RhGeO$_{4}$ [Cmmm], under uniaxial strain of -1% in the [010] direction | DFT (PBEsol) | DOS near E$_{F}$ (about ±0.2 eV): 0.469 states/eV per atom | energy relative to the unstrained structure: 1.605 meV/atom | uniaxial stress (+ tensile, − compressive): -5.463 GPa
GaCoF6 [R-3] | DFT (PBEsol) | DOS near E$_{F}$ (about ±0.2 eV): 0.758 states/eV per atom | spin polarization near E$_{F}$: -100 % | Hill shear modulus: 39.38 GPa | polycrystalline Young's modulus (Hill): 85.75 GPa | elastic stiffness c11: 74.79 GPa | elastic stiffness c12: -15.48 GPa
NiAs-type TiSe, -1% (11-20) biaxial strain | r2SCAN meta-GGA | DOS near E$_{F}$ (about ±0.2 eV): 0.634 states/eV per atom | average electron speed at the Fermi level: 2.366 10⁵ m/s | energy relative to the unstrained structure: 2.193 meV/atom | half-trace of the in-plane stress tensor (compression negative): -2.106 GPa
TaGe$_{2}$ [Fddd] | AM05 | DOS near E$_{F}$ (about ±0.2 eV): 0.335 states/eV per atom
Cu3Au-type Pt$_{3}$Sn | rVV10 | DOS near E$_{F}$ (about ±0.2 eV): 0.333 states/eV per atom | average electron speed at the Fermi level: 2.806 10⁵ m/s
Ir$_{3}$In$_{2}$Al [P4/mmm], +2.4% (001) biaxial strain | DFT (PBEsol) | DOS near E$_{F}$ (about ±0.2 eV): 0.324 states/eV per atom | energy relative to the unstrained structure: 13.58 meV/atom | half-trace of the in-plane stress tensor (compression negative): 5.606 GPa
Ti$_{5}$W$_{3}$ [P4/mmm] | r2SCAN+SOC | DOS near E$_{F}$ (about ±0.2 eV): 1.508 states/eV per atom
RhLiCu$_{4}$ [F-43m] | MS-B86bl | DOS near E$_{F}$ (about ±0.2 eV): 0.371 states/eV per atom